- low-cristobalite SiO$_2$(101) (single-silanol coverage: 4.9 nm⁻²), band of the wag of CH2 bonded to C and Mo (mixed with the rock of CH3 bonded to C; one mode per cell) at the reacting site after the step O-MoCl4* + BEt3 → O-MoEtCl3* + BEt2Cl (earlier: MoCl5 binds at O-H and loses Cl as HCl), 1.6 nm² cell: rev-vdW-DF2 (remark: such values missed their lab check in r2SCAN+rVV10; the product may have lower forms) vibrational frequency in the harmonic approximation 1117 cm⁻¹
- monoclinic HfO2 in P21/c, Mg on Hf's site next to S on O's site, charge +4, at a 3-fold site of O, C1 symmetry, local vibrational mode: the highest of 2: DFT (r2SCAN) (remark: its lab check passed, but had no case like this) vibrational frequency in the harmonic approximation 1020 cm⁻¹, harmonic vibrational wavenumber after ³²S → ³⁴S isotopic substitution at the S atom of the defect 1009 cm⁻¹
- OH-functionalized Si(111) surface with one group bonded to each top-layer Si, band of the bend of OH bonded to Si (5 modes per cell) at the reacting site before the step O-H* + SiMe3(NMe2) → O-SiMe3* + HNMe2, 1.2 nm² cell: DFT (PBEsol) (remark: an idealized termination) intensity-weighted average harmonic wavenumber 905 cm⁻¹